According to r2SCAN+U+rVV10 shifted to the HSE06 gap, (NH4)2Fe3(P2O7)2·2H2O (space group P21/c) has an absorption threshold for vertical transitions at α = 1 μm⁻¹ of 4.57 eV, a calculated energy difference ΔE (absorption onset minus band gap) of 0.60 eV, an absorption threshold for vertical transitions at α = 10 μm⁻¹ of 6.81 eV, a direct contribution to the absorption coefficient at 589 nm of 0.00 per μm and a theoretical maximum power conversion efficiency of a 0.5 μm thick solar cell from direct absorption of 0.0 %. According to r2SCAN shifted to the HSE06 gap+SOC, Bi3O2F5 (space group Pnma) has an absorption threshold for vertical transitions at α = 1 μm⁻¹ of 4.47 eV, a calculated energy difference ΔE (absorption onset minus band gap) of 0.24 eV, an absorption threshold for vertical transitions at α = 10 μm⁻¹ of 4.91 eV, a direct contribution to the absorption coefficient at 589 nm of 0.00 per μm and a theoretical maximum power conversion efficiency of a 0.5 μm thick solar cell from direct absorption of 0.0 %. At the r2SCAN+rVV10 shifted to the HSE06 gap level, monoclinic C17H8Br2O3 (space group C2/c, no. 15) shows an absorption threshold for vertical transitions at α = 1 μm⁻¹ of 3.05 eV, a calculated energy difference ΔE (absorption onset minus band gap) of 0.13 eV, an absorption threshold for vertical transitions at α = 10 μm⁻¹ of 3.15 eV, a direct contribution to the absorption coefficient at 589 nm of 0.00 per μm and a theoretical maximum power conversion efficiency of a 0.5 μm thick solar cell from direct absorption of 4.2 %. At the r2SCAN+U+rVV10 shifted to the HSE06 gap level, monoclinic CrScCl6 (space group C2, no. 5) shows an absorption threshold for vertical transitions at α = 1 μm⁻¹ of 4.17 eV, a calculated energy difference ΔE (absorption onset minus band gap) of 0.16 eV, an absorption threshold for vertical transitions at α = 10 μm⁻¹ of 4.32 eV, a direct contribution to the absorption coefficient at 589 nm of 0.00 per μm and a theoretical maximum power conversion efficiency of a 0.5 μm thick solar cell from direct absorption of 0.0 %. According to r2SCAN+rVV10 shifted to the HSE06 gap, C14H17NO3 (space group P-1) has an absorption threshold for vertical transitions at α = 1 μm⁻¹ of 3.41 eV, a calculated energy difference ΔE (absorption onset minus band gap) of 0.14 eV, an absorption threshold for vertical transitions at α = 10 μm⁻¹ of 3.42 eV, a direct contribution to the absorption coefficient at 589 nm of 0.00 per μm and a theoretical maximum power conversion efficiency of a 0.5 μm thick solar cell from direct absorption of 1.6 %. According to r2SCAN shifted to the HSE06 gap, BaB2S3O13 (space group Pnma) has an absorption threshold for vertical transitions at α = 1 μm⁻¹ of 9.07 eV, a calculated energy difference ΔE (absorption onset minus band gap) of 0.60 eV, an absorption threshold for vertical transitions at α = 10 μm⁻¹ of 9.48 eV, a direct contribution to the absorption coefficient at 589 nm of 0.00 per μm and a theoretical maximum power conversion efficiency of a 0.5 μm thick solar cell from direct absorption of 0.0 %. According to r2SCAN shifted to the HSE06 gap, monoclinic CdSmB5O10 (space group P21/c, no. 14) (remark: 4f levels left out) has an absorption threshold for vertical transitions at α = 1 μm⁻¹ of 6.99 eV, a calculated energy difference ΔE (absorption onset minus band gap) of 0.44 eV, an absorption threshold for vertical transitions at α = 10 μm⁻¹ of 7.67 eV, a direct contribution to the absorption coefficient at 589 nm of 0.00 per μm and a theoretical maximum power conversion efficiency of a 0.5 μm thick solar cell from direct absorption of 0.0 %. According to r2SCAN+U shifted to the HSE06 gap, trigonal CoCeKF6 (space group P-31c, no. 163) has an absorption threshold for vertical transitions at α = 1 μm⁻¹ of 5.95 eV, a calculated energy difference ΔE (absorption onset minus band gap) of 1.81 eV, an absorption threshold for vertical transitions at α = 10 μm⁻¹ of 6.62 eV, a direct contribution to the absorption coefficient at 589 nm of 0.00 per μm and a theoretical maximum power conversion efficiency of a 0.5 μm thick solar cell from direct absorption of 0.0 %. According to r2SCAN shifted to the HSE06 gap, klebelsbergite (Sb4O10SH2) has an absorption threshold for vertical transitions at α = 1 μm⁻¹ of 4.68 eV, a calculated energy difference ΔE (absorption onset minus band gap) of 0.03 eV, an absorption threshold for vertical transitions at α = 10 μm⁻¹ of 5.24 eV, a direct contribution to the absorption coefficient at 589 nm of 0.00 per μm and a theoretical maximum power conversion efficiency of a 0.5 μm thick solar cell from direct absorption of 0.0 %. At the r2SCAN+U+rVV10 shifted to the HSE06 gap level, Na2SrMnI6 (space group R3) shows an absorption threshold for vertical transitions at α = 1 μm⁻¹ of 4.49 eV, a calculated energy difference ΔE (absorption onset minus band gap) of 0.06 eV, an absorption threshold for vertical transitions at α = 10 μm⁻¹ of 4.69 eV, a direct contribution to the absorption coefficient at 589 nm of 0.00 per μm and a theoretical maximum power conversion efficiency of a 0.5 μm thick solar cell from direct absorption of 0.0 %. According to r2SCAN+U+rVV10 shifted to the HSE06 gap, monoclinic MnCoBr4 (space group C2/m, no. 12) has an absorption threshold for vertical transitions at α = 1 μm⁻¹ of 3.79 eV, a calculated energy difference ΔE (absorption onset minus band gap) of 0.59 eV, an absorption threshold for vertical transitions at α = 10 μm⁻¹ of 4.57 eV, a direct contribution to the absorption coefficient at 589 nm of 0.00 per μm and a theoretical maximum power conversion efficiency of a 0.5 μm thick solar cell from direct absorption of 0.5 %. According to r2SCAN shifted to the HSE06 gap, triclinic Cu5Li2Si4O14 (space group P-1, no. 2) has an absorption threshold for vertical transitions at α = 1 μm⁻¹ of 4.12 eV, a calculated energy difference ΔE (absorption onset minus band gap) of 0.04 eV, an absorption threshold for vertical transitions at α = 10 μm⁻¹ of 4.31 eV, a direct contribution to the absorption coefficient at 589 nm of 0.00 per μm and a theoretical maximum power conversion efficiency of a 0.5 μm thick solar cell from direct absorption of 0.0 %.